compound  symmetry  case  method  remark  result
Li2B10H10(0001) slab  P6422, No. 181  top layer 2 H, then Li  DFT-r2SCAN  -  computed surface bandgap E_g 5.32 eV
Ge0.75Cu0.25Se  Pnma, No. 62  statistically disordered mixed crystal  r2SCAN+rVV10  The cell didn't keep the structure that is given, since its atoms moved up to 1.3 Å from their sites, so its values are those of a distorted form  V/N 21.8 Å3/atom